- Be2Zn2TeS3 [Cm, monoclinic]: GLLB-SC (remark: doubtful) hole mass (harmonic mean over directions) 0.376 m_e
- FeSbSe [P2_1/c, monoclinic], -1.2% biaxial strain in the (001) plane: r2SCAN hole mass (harmonic mean over directions) 0.869 m_e, energy relative to the unstrained cell 5.082 meV/atom, mean in-plane stress, positive in tension -3.785 GPa
- Ag2CdBr2I2 [P1, triclinic]: r2SCAN+SOC hole mass (harmonic mean over directions) 0.665 m_e
- rhombohedral BiFeO3, +3.6% shear strain between [1-100] and [11-20]: PBEsol (remark: doubtful) hole mass (harmonic mean over directions) 2.552 m_e
- NaZn2AlSe4 [Aem2, orthorhombic]: PBEsol (remark: doubtful) hole mass (harmonic mean over directions) 1.144 m_e
- PbZn4S3Se2 [R3m, rhombohedral]: PBEsol hole mass (harmonic mean over directions) 0.452 m_e
- Ga2Al2NP3 [Cm], +2% biaxial strain in the (100) plane, other dimensions held: PBEsol hole mass (harmonic mean over directions) 0.249 m_e, energy relative to the unstrained cell 10.51 meV/atom, mean in-plane stress, positive in tension 4.628 GPa
- GaNbO4 [Cmmm, orthorhombic]: TASK hole mass (harmonic mean over directions) 1.743 m_e
- reidite (ZrSiO4) [I41/a]: MGGAC hole mass (harmonic mean over directions) 1.590 m_e
- SiN2 [Pa-3, cubic], +1.2% biaxial strain in the (001) plane: r2SCAN (remark: doubtful) hole mass (harmonic mean over directions) 0.722 m_e
- PbZn5S6 [P3m1, trigonal]: r2SCAN hole mass (harmonic mean over directions) 0.568 m_e
- 2H-SrNiO3, at 9 GPa: TASK hole mass (harmonic mean over directions) 3.487 m_e
- LiZrRhPb [F-43m, cubic]: r2SCAN (remark: doubtful) hole mass (harmonic mean over directions) 0.579 m_e
- RbIBr2 [R-3m], +2.4% uniaxial strain along [0001]: MS1 (remark: doubtful) hole mass (harmonic mean over directions) 2.473 m_e
- Rb2Sn2PBi [P3m1, trigonal]: TASK (remark: doubtful: the gap is so narrow that the bands may be inverted) hole mass (harmonic mean over directions) 0.189 m_e
- Rb2PbCl4 [C2/m, monoclinic]: r2SCAN hole mass (harmonic mean over directions) 2.067 m_e
- Pb5Se2I6 [C2/m, monoclinic]: r2SCAN+rVV10 hole mass (harmonic mean over directions) 1.504 m_e
- BaAl2Hf2O8 [P-3], on the lattice of BaAl2Ti2O8: LDA+U hole mass (harmonic mean over directions) 4.022 m_e
- LuBiC3N6 [R3], +2% biaxial strain in the (0001) plane: LAK (remark: doubtful) hole mass (harmonic mean over directions) 1.911 m_e
- CaGa4O7 [C2/c, monoclinic], +2.4% uniaxial strain along [100]: r2SCAN (remark: doubtful) hole mass (harmonic mean over directions) 1.769 m_e
- ScSeF [C2/m, monoclinic]: PBEsol hole mass (harmonic mean over directions) 0.716 m_e
- HfSnO4 [P-4m2], at 12 GPa: MS2 hole mass (harmonic mean over directions) 1.331 m_e
- BaLaCuS2Se [Cmcm, orthorhombic]: PBEsol hole mass (harmonic mean over directions) 0.642 m_e
- ScCuS2O8 [C2/m, monoclinic]: PBEsol (remark: doubtful) hole mass (harmonic mean over directions) 7.720 m_e